## K2NiF4-type Ba2SnO4
r²SCAN results
formation energy from the elements: -2.6 eV/atom

## trigonal Mg2ZrN2 (0001) surface in P-3m1
r²SCAN results
remark: on (0001), next to Mg
r2SCAN E_act for surface dissociation of H2 (gas-phase initial state): 0.665 eV
r²SCAN co-adsorption energy of adjacent H2 fragments: -1.49 eV
H2 dissociation TS energy (r2SCAN): 0.67 eV

## tetragonal SrPt4Si4 (1 0 0) surface in I422
r²SCAN results
surface formation energy: 1.1 J/m²

## Na2CN2 in C2/m
HSE06 results
calculated E_g^dir: 4.76 eV

## monoclinic Ag2ZnSnSeS3 in Cm
a search for surface states (r2SCAN+rVV10) results
remark: may differ on a face or cut of like energy; a learned potential puts a cut that couldn't be used 0.11 J/m² lower
calculated in-gap extent of unoccupied surface states below the bulk CBM: 0.00 eV
calculated in-gap extent of occupied surface states above the bulk VBM: 0.00 eV
calculated total in-gap energy width of surface states: 0.00 eV

## Ti2GeO6 in P42/mnm, no spin
r²SCAN results
cell volume per atom: 10 A^3/atom

## orthorhombic Nd5Tl2Te2 in Cmce
r2SCAN+rVV10, for its lowest face results
surface formation energy per unit area: 0.61 J/m²
workfunction ϕ: 3.50 eV

## rhombohedral PrTh in R-3m
r2SCAN+D4 results
remark: 4f moments left out
net magnetic moment μ: 0.0 μ_B/atom